First-principles data

| Compound | Space group | System | Functional | Distance from P to its nearest atom (in the bulk, charge +1) [Å] | Löwdin charge of P (in the bulk, charge +1) [e] |
|---|---|---|---|---|---|
| hexagonal silicon carbide | P6$_3$mc | P_C at the C core of the Frank partial bounding an intrinsic stacking fault, 4H polytype, b = 1/4[0001], ξ along ⟨11-20⟩, faulted (0001) plane, lowest-energy core among those searched, 12.3 Å line length per defect | r2SCAN | 2.15 | -0.11 |